Within a collision-limit estimate on r²SCAN-D4//PBE0-D3(BJ), the gas-phase reaction [InMe2(OtBu)]2 → 2 InMe2(OtBu) (remark: not checked against measurements) is found to have a log₁₀ of the upper-bound high-pressure-limit rate coefficient in s⁻¹ at 200 °C of -3.4, a log₁₀ of the upper-bound high-pressure-limit rate coefficient in s⁻¹ at 300 °C of 0.7 and a log₁₀ of the upper-bound high-pressure-limit rate coefficient in s⁻¹ at 400 °C of 3.6.
Within rev-vdW-DF2, CH2CHCH(CH2)O(ads) → CH2CCH(CH2)O(ads) + H(ads) on the Ir(100) surface (remark: this method missed its lab check) is found to have a barrier height from the adsorbed reactant to the transition state of 0.51 eV.
A Zn atom (bonded to 5 O; 3.16 Å from the defect) at an O vacancy (charge 0; the missing O was bonded to 3 Ga; nearest metals Ga at 1.5 Å, Ga at 1.8 Å, Ga at 2.4 Å, Zn at 3.2 Å and Ga at 3.5 Å) in amorphous ternary oxide containing gallium and zinc in a mole ratio of 5 to 1 was studied in r²SCAN (remark: such values missed their lab check; a learned potential made the glass), where its C_Q(⁶⁷Zn) equals -24.4 MHz and its EFG asymmetry parameter η equals 0.87.
A free-standing [110] NW (diameter 0.46 nm) of cubic Al2Sc (space group No. 227) (Al3Sc2 per period, 5 atoms in total) was studied in r²SCAN (remark: this method missed its lab check on elements' work functions; magnetic here, unlike the bulk, perhaps spuriously; counted from a Fermi level inside its gap), where its work function equals 3.48 eV.
near-interface O interstitial in HfO2/Si(001) (0.6 Å into the Si from interface 1, the upper (001) face of Si against HfO2, bonded to 2 Si at charge 0, bonded to 1 Hf + 1 Si at charge -2) was studied in HISS (remark: one site in one model; one charge is only metastable; not converged with the cell's size; its depth differs with its charge; the same calculation in HSE06 missed its lab check), where its thermodynamic transition level ε(0/-2) relative to the Si valence band maximum equals 2.53 eV.
Dissolved Na in TiC (space group Fm-3m) (rich limits set by the pure elements or spontaneous vacancies, ignoring other compounds) was studied in RPBE on r²SCAN geometries (remark: the same calculation in r2SCAN missed its lab check; this route is in doubt), where its equilibrium activation energy for diffusion by the Ti vacancy mechanism, relative to its most stable site (Ti-rich limit) equals 6.02 eV and its C-rich equilibrium activation enthalpy of diffusion via V_Ti, with its most stable site as the zero of energy equals 5.52 eV.
Within harmonic transition-state theory on RPBE//rev-vdW-DF2, the reaction CH3CH(CH3)OH* → CH3CH(CH2)OH* + H* on Ru(0001) precovered with 5.9 Cl per nm² (1.02 nm² cell) (remark: may be too fast, as any rise to the separated fragments isn't counted) is found to have a log10(k1/s⁻¹), forward step, T = 200 °C of 2.1, a log10(k1/s⁻¹), forward step, T = 300 °C of 3.8 and a log10(k1/s⁻¹), forward step, T = 400 °C of 5.0.
Within RPBE//rev-vdW-DF2, the reaction Si2H6* → 2 SiH3* on Si-terminated MnP-type RhSi(011) (axes b < a < c) precovered with 12.6 Si per nm² (slab area 1.58 × 10⁻¹⁴ cm² per cell) (remark: the search may have missed a lower arrangement of the layer) is found to have an Ea,rev (from separately adsorbed products) of 1.99 eV and an energy of the activated complex relative to the reactant in the gas phase of 1.22 eV.